Within DFT (PBEsol), the Ti5Te4(101) surface (space group No. 87) (film thickness 3.4 Å) is found to have an electronic DOS in a window of about ±0.2 eV centered on the Fermi energy of 0.973 states/eV per atom.
Within DFT-LDA, AgPd5 (space group No. 123) is found to have an electronic DOS in a window of about ±0.2 eV centered on the Fermi energy of 1.763 states/eV per atom.
Within r²SCAN+SOC, HfNb2Sn (space group P21/m) is found to have an electronic DOS in a window of about ±0.2 eV centered on the Fermi energy of 0.792 states/eV per atom.
the AlZr2C(11-20) surface (space group No. 166) (film thickness 8.2 Å) was studied in DFT-LDA, where its electronic DOS in a window of about ±0.2 eV centered on the Fermi energy equals 0.738 states/eV per atom.
Co3Ga2Al (space group P4/mmm) was studied in DFT (PBEsol), where its electronic DOS in a window of about ±0.2 eV centered on the Fermi energy equals 0.629 states/eV per atom, its G_Hill equals 92.22 GPa, its Hill-averaged Young's modulus equals 239.7 GPa, its elastic constant C11 equals 268.1 GPa, its elastic constant C12 equals 167.8 GPa and its elastic constant C13 equals 161.5 GPa.
Within r²SCAN+D3(BJ), the (111) surface of V (space group Im-3m) (12.0 Å film) is found to have an electronic DOS in a window of about ±0.2 eV centered on the Fermi energy of 1.605 states/eV per atom.
Within DFT (PBEsol), a (110)-oriented slab of ZnSr2Ba (slab thickness of about 8 Å, indexed in the ordered cell, Ba atoms nearest the surface replaced with K) is found to have an electronic DOS in a window of about ±0.2 eV centered on the Fermi energy of 1.168 states/eV per atom.
Within r2SCAN meta-GGA, a (010)-oriented slab of W4B3 (ca. 8 Å thick, outermost tungsten exchanged for molybdenum) is found to have an electronic DOS in a window of about ±0.2 eV centered on the Fermi energy of 0.569 states/eV per atom.
Within WC, the Ga2CuLaMg(100) surface (space group No. 119) (film thickness 6.4 Å) is found to have an electronic DOS in a window of about ±0.2 eV centered on the Fermi energy of 0.690 states/eV per atom.
Within SG4, Nb3TaTi (space group No. 12) is found to have an electronic DOS in a window of about ±0.2 eV centered on the Fermi energy of 1.542 states/eV per atom.
A (0001)-oriented slab of Zn6AgAu8 (slab thickness of about 11 Å, indexed in the ordered cell, Au atoms nearest the surface replaced with Pd) was studied in WC (remark: doubtful), where its electronic DOS in a window of about ±0.2 eV centered on the Fermi energy equals 0.360 states/eV per atom.
CoSrSeO6 (space group No. 149) was studied in r2SCAN meta-GGA, where its electronic DOS in a window of about ±0.2 eV centered on the Fermi energy equals 0.430 states/eV per atom, its degree of spin polarisation around EF equals -100 % and its highest spin magnetic moment among all atomic sites equals 0.656 Bohr magnetons.
Within r2SCAN meta-GGA, the tetragonal NbSrO3(100) surface (film thickness 11.3 Å) is found to have an electronic DOS in a window of about ±0.2 eV centered on the Fermi energy of 0.358 states/eV per atom.
Within r²SCAN+rVV10, the AlNbZrC(11-20) surface (space group No. 187) (film thickness 6.3 Å) is found to have an electronic DOS in a window of about ±0.2 eV centered on the Fermi energy of 0.588 states/eV per atom.
Within r²SCAN+SOC, HfTiN2 (space group R-3m) is found to have an electronic DOS in a window of about ±0.2 eV centered on the Fermi energy of 0.392 states/eV per atom and an average electron speed at the Fermi level of 6.467 10⁵ m/s.
Within DFT-LDA, the (100) surface of Fe2NiGa (space group I4/mmm) (5.2 Å film) is found to have an electronic DOS in a window of about ±0.2 eV centered on the Fermi energy of 1.054 states/eV per atom, a degree of spin polarisation around EF of -65.56 % and a highest spin magnetic moment among all atomic sites of 2.598 Bohr magnetons.
Within DFT-LDA, CoMoVTi (space group No. 216) is found to have an electronic DOS in a window of about ±0.2 eV centered on the Fermi energy of 0.714 states/eV per atom.
A (10-10)-oriented slab of In5NiY3 (slab thickness of about 13 Å, indexed in the ordered cell, In atoms nearest the surface replaced with Cd) was studied in HSE06 hybrid DFT, where its electronic DOS in a window of about ±0.2 eV centered on the Fermi energy equals 0.443 states/eV per atom.
Within r2SCAN meta-GGA, the Nb10Ti(001) surface (space group No. 12) (film thickness 18.5 Å) is found to have an electronic DOS in a window of about ±0.2 eV centered on the Fermi energy of 1.392 states/eV per atom.
Within DFT (PBEsol), MoTa (space group No. 47) is found to have an electronic DOS in a window of about ±0.2 eV centered on the Fermi energy of 0.617 states/eV per atom.
the Ag2Pd3Y3(10-11) surface (space group No. 193) (film thickness 4.4 Å) was studied in DFT (PBEsol), where its electronic DOS in a window of about ±0.2 eV centered on the Fermi energy equals 0.594 states/eV per atom.
A (001) film of La3Pt3P2 (about 8 Å thick (on the ordered crystal's own axes)) was studied in HSE06 hybrid DFT, where its electronic DOS in a window of about ±0.2 eV centered on the Fermi energy equals 0.440 states/eV per atom.
Within r2SCAN meta-GGA, AlRh2Nb (space group No. 123) is found to have an electronic DOS in a window of about ±0.2 eV centered on the Fermi energy of 0.513 states/eV per atom and an average electron speed at the Fermi level of 6.019 10⁵ m/s.
Within r²SCAN+rVV10+SOC, the CuAgCaSi2(100) surface (space group No. 119) (film thickness 4.1 Å) is found to have an electronic DOS in a window of about ±0.2 eV centered on the Fermi energy of 0.573 states/eV per atom.